We ran HSE06 on r2SCAN geometries on an In atom (neighbours O at 2.08, 2.08, 2.09, 2.12 and 2.28 Å; nearest metal Ga at 3.00 Å; 2.53 Å from the defect) at an O vacancy holding two H (charge +1; as two H on metals; the missing O was bonded to 3 In and 1 Zn; nearest metals Zn at 1.7 Å, In at 2.3 Å, In at 2.3 Å, In at 2.5 Å and Zn at 3.0 Å) in amorphous-phase InGaZnO4 (remark: a learned potential made the glass; the structure isn't a minimum in HSE06; this method's Ga and In couplings were 30 to 70% too small in two measured radicals; the isotropic part lacks core polarization; this form is never the stable one in HSE06) and found that its isotropic hyperfine interaction with the indium-115 nucleus is -25.8 MHz, its principal hyperfine parameter Aii of ¹¹⁵In (smallest in magnitude) is -22.0 MHz, its middle eigenvalue of the In-115 hyperfine matrix (ordered by magnitude) is -27.3 MHz and its ¹¹⁵In HFCC (largest-magnitude principal component) is -28.0 MHz.